{"formula": "(100)-oriented Co1 Ge1 Ni1 Si1 surface", "sg": "P2_1, No. 4", "case": "9.0 Å thick film", "xc": "PBEsol", "work function Φ [eV]": 4.79}
{"formula": "Nb1 Se4 W1", "sg": "Pmmn, No. 59", "case": "freestanding sheet, 2-layer", "xc": "LDA", "work function Φ [eV]": 5.67}
{"formula": "Ti3Ta2NbC6", "sg": "C2/m", "case": "(100) surface, 14.0 Å film", "xc": "PBEsol", "work function Φ [eV]": 4.01}
{"formula": "(010)-oriented Mo2 Nb1 W2 surface", "sg": "Cm, No. 8", "case": "4.5 Å thick film", "xc": "PBE", "work function Φ [eV]": 4.42}
{"formula": "(010)-oriented B1 Fe1 Ni1 surface", "sg": "Ima2, No. 46", "case": "10.0 Å thick film", "xc": "PBEsol", "work function Φ [eV]": 4.05}
{"formula": "Zr5CN4", "sg": "C2/m", "case": "(100) surface, 9.3 Å film", "xc": "WC", "work function Φ [eV]": 3.15}
{"formula": "(001)-oriented Mo1 Si6 Ti2 surface", "sg": "C222, No. 21", "case": "6.5 Å thick film", "xc": "LDA", "work function Φ [eV]": 3.92}
{"formula": "(11-20)-oriented C1 Ge1 Si2 surface", "sg": "P3m1, No. 156", "case": "3.4 Å thick film", "xc": "PBE", "work function Φ [eV]": 4.40}